DFT results

r2SCAN+rVV10//rev-vdW-DF2 gives the reaction Al(CH3)2Cl* → Al(CH3)Cl* + CH3* on Al-terminated γ-TiAl(110) precovered with 8.8 CH3 per nm² (1.37 nm² cell) (remark: the same calculation in rev-vdW-DF2 missed its lab check on clean surfaces' barriers; the layer has a lower arrangement that the search missed; the barrier may be too high, as the path starts above the reactants' lowest state; the saddle has no imaginary mode on a rigid slab; the surface itself rearranges; counts from the reactant's rearranged layer; the top may be too high, as its layer is in a higher form than the reactant's; the search may have missed a lower arrangement of the layer; may include a further rebuilding of the surface; the layer is metastable; any barrier to entering the layer is left out; DFT didn't follow the whole path; the slab's lower magnetic state isn't used) an apparent activation energy relative to the gas-phase reactant of -0.13 eV. optB88-vdW//rev-vdW-DF2 gives the reaction Si2H6* → SiH3SiH2* + H* on Ni-terminated δ-Ni2Si(100) (axes b < a < c) precovered with 5.7 CO per nm² (1.05 nm² cell) (remark: the same calculation in rev-vdW-DF2 missed its lab check on clean surfaces' barriers) an apparent activation energy relative to the gas-phase reactant of -1.25 eV and a difference in gas-referenced transition-state energy between the covered and clean surfaces (covered − clean) of 1.42 eV. optB88-vdW//rev-vdW-DF2 gives *CH3OH → *CH3O + *H on Mo(321) predosed with fluorine to 10.8 atoms nm⁻² (1.11 nm² cell) (remark: the same calculation in rev-vdW-DF2 missed its lab check on clean surfaces' barriers; any barrier to entering the layer is left out) an apparent activation energy relative to the gas-phase reactant of -0.08 eV. RPBE//rev-vdW-DF2 predicts that the reaction Ir(acac)3* → Ir(acac)2* + acac* on Ir(211) precovered with 5.5 H per nm² (1.82 nm² cell, acac: acetylacetonate) (remark: any barrier to entering the layer is left out; DFT didn't follow the whole path) has an apparent activation energy relative to the gas-phase reactant of 2.64 eV. r2SCAN+rVV10//rev-vdW-DF2 gives the reaction Cu(dmap)2* → Cu(dmap)* + dmap* on Al/Cu-terminated θ-CuAl2(101) (dmap: 1-dimethylamino-2-propoxide) (remark: the same calculation in rev-vdW-DF2 missed its lab check; it probably has a faster way to split) an apparent activation energy relative to the gas-phase reactant of -4.10 eV. RPBE//rev-vdW-DF2 gives SiH3N(CH3)2* dissociation to SiH2N(CH3)2* + H* over I-precovered (5.9 nm⁻²), Si-terminated C54-TiSi2(111) (1.36 nm² cell) (remark: the layer has a lower arrangement that the search missed; the saddle has no imaginary mode on a rigid slab; the surface itself rearranges; any barrier to entering the layer is left out) an apparent activation energy relative to the gas-phase reactant of 2.30 eV. rev-vdW-DF2 predicts that N2H4* → NH2NH* + H* on Ru(0001) already carrying 2.0 × 10¹⁴ CH2CHCHCH2/cm² (1.02 nm² cell) (remark: this method missed its lab check on clean surfaces' barriers; any barrier to entering the layer is left out) has an apparent activation energy relative to the gas-phase reactant of -0.41 eV. optB88-vdW//rev-vdW-DF2 predicts that Si3H8* → SiH3SiH2SiH2* + H* on Si-terminated IrSi(011) (b < a < c) with 5.1 F nm⁻² preadsorbed (1.57 nm² cell) (remark: the same calculation in rev-vdW-DF2 missed its lab check on clean surfaces' barriers; any barrier to entering the layer is left out) has an apparent activation energy relative to the gas-phase reactant of -0.81 eV. RPBE//rev-vdW-DF2 gives the splitting of surface-bound HCHO into surface-bound CH2 and one oxygen adatom on rhodium (111) precovered with methylcyclopentadienyl at an areal density of 1.9 nm⁻² (1.57 nm² cell) (remark: any barrier to entering the layer is left out) an apparent activation energy relative to the gas-phase reactant of 0.78 eV. r2SCAN+rVV10//rev-vdW-DF2 predicts that adsorbed AlI3 → adsorbed AlI2 + adsorbed I on Al/Ni-terminated NiAl(110) bearing 2.4 acac ligands per nm² (1.64 nm² cell, acac: acetylacetonate) (remark: the same calculation in rev-vdW-DF2 missed its lab check on clean surfaces' barriers; the saddle has no imaginary mode on a rigid slab; DFT didn't follow the whole path) has an apparent activation energy relative to the gas-phase reactant of -1.70 eV. rev-vdW-DF2 predicts that the reaction Sc(Me-amd)Cp2* → Sc(CH3NC(CH3)NCH2)Cp2* + H* on Al/Sc-terminated Al3Sc(111) precovered with 2.5 CH3CH(CH2)CH3 per nm² (2.03 nm² cell, Me-amd: N,N'-dimethylacetamidinate) (remark: this method missed its lab check on clean surfaces' barriers; any barrier to entering the layer is left out) has an apparent activation energy relative to the gas-phase reactant of 0.01 eV. RPBE//rev-vdW-DF2 predicts that the reaction Si3H8* → SiH3SiH2SiH2* + H* on Si-terminated tetragonal WSi2(112) precovered with 9.6 CO per nm² (1.24 nm² cell) (remark: the layer has a lower arrangement that the search missed; the surface itself rearranges; counts from the reactant's rearranged layer; the top may be too high, as its layer is in a higher form than the reactant's; the search may have missed a lower arrangement of the layer; may include a further rebuilding of the surface; the layer is metastable; only an estimate, as no saddle converged) has an apparent activation energy relative to the gas-phase reactant of 1.92 eV. optB88-vdW//rev-vdW-DF2 gives the reaction SiH3CH3* → CH3* + SiH3* on Si-terminated CoSi2(111) precovered with 2.7 Me-amd per nm² (1.49 nm² cell, Me-amd: N,N'-dimethylacetamidinate) (remark: the same calculation in rev-vdW-DF2 missed its lab check on clean surfaces' barriers; the layer has a lower arrangement that the search missed; counts from the reactant's rearranged layer; the top may be too high, as its layer is in a higher form than the reactant's; the barrier may be too low, as DFT didn't follow the whole path) an apparent activation energy relative to the gas-phase reactant of 1.64 eV. RPBE//rev-vdW-DF2 gives the reaction Ru(C6H6)(chd)* → Ru(chd)* + C6H6* on Al-terminated RuAl(100) precovered with 16.1 H per nm² (1.61 nm² cell, chd: 1,3-cyclohexadiene) (remark: any barrier to entering the layer is left out; DFT didn't follow the whole path) an apparent activation energy relative to the gas-phase reactant of 1.19 eV. optB88-vdW//rev-vdW-DF2 predicts that the reaction SiHCl3* → SiCl3* + H* on Si-terminated MnP-type RhSi(011) (axes b < a < c) precovered with 3.8 CH2CHCH2 per nm² (1.58 nm² cell) (remark: the same calculation in rev-vdW-DF2 missed its lab check on clean surfaces' barriers; the layer has a lower arrangement that the search missed; the layer rearranges into a higher form than its reference, and a lower one may exist; any barrier to entering the layer is left out; further bonds break past the saddle) has an apparent activation energy relative to the gas-phase reactant of -0.31 eV. optB88-vdW//rev-vdW-DF2 predicts that the reaction Si3H8* → SiH3SiH2* + SiH3* on Ni/Si-terminated NiSi(111) precovered with 8.6 CO per nm² (1.16 nm² cell) (remark: the same calculation in rev-vdW-DF2 missed its lab check on clean surfaces' barriers; the barrier may be too high, as the path starts above the reactants' lowest state; the surface itself rearranges; the layer rearranges into a higher form than its reference, and a lower one may exist) has an apparent activation energy relative to the gas-phase reactant of 2.83 eV and a difference in gas-referenced transition-state energy between the covered and clean surfaces (covered − clean) of 2.69 eV. optB88-vdW//rev-vdW-DF2 gives the decomposition of surface-bound SiHCl3 to surface-bound SiHCl2 and Cl on Si-terminated NbSi2(10-12) bearing an Cl precoverage of 9.1 per nm² (1.53 nm² cell) (remark: the same calculation in rev-vdW-DF2 missed its lab check on clean surfaces' barriers; the layer has a lower arrangement that the search missed; the surface itself rearranges; counts from the reactant's rearranged layer; the top may be too high, as its layer is in a higher form than the reactant's; the search may have missed a lower arrangement of the layer; may include a further rebuilding of the surface) an apparent activation energy relative to the gas-phase reactant of 1.72 eV. r2SCAN+rVV10//rev-vdW-DF2 gives the reaction AlCl3* → AlCl2* + Cl* on Al-terminated Al3Ti(110) precovered with 8.6 CH3 per nm² (1.4 nm² cell) (remark: the same calculation in rev-vdW-DF2 missed its lab check on clean surfaces' barriers; the layer has a lower arrangement that the search missed; the barrier may be far too high, as the path may not begin at the reactant's lowest pose; the surface itself rearranges; counts from the reactant's rearranged layer; the top may be too high, as its layer is in a higher form than the reactant's; the layer is metastable; only an estimate, as no saddle converged) an apparent activation energy relative to the gas-phase reactant of 1.10 eV.